Simulation summary

* densified non-crystalline SiO2, one HF molecule, at one cell's bottleneck, in a ring of 10 Si and 10 O atoms, centred 1.87 Å from the nearest atom of the undisturbed glass, closest contact H to O 1.58 Å, at the transition state: r2SCAN+rVV10 (remark: the glass is a bond-switching model) overall charge on the molecule by Bader partitioning -0.05 e, molecular bond length 0.960 Å, maximum atomic displacement of the glass 0.61 Å, E_strain (glass) 0.67 eV
* porous organosilicate glass (SiCOH) with two methyl groups to three Si (modelled as Si27C18O45H54), one NH3 molecule, at one cell's lowest site, centred 2.67 Å from the nearest atom of the undisturbed glass, closest contact H to H 2.64 Å, at rest: r2SCAN+rVV10 (remark: the glass is a bond-switching model) overall charge on the molecule by Bader partitioning 0.00 e, largest bond distance within the molecule 1.021 Å, maximum atomic displacement of the glass 0.30 Å, E_strain (glass) 0.03 eV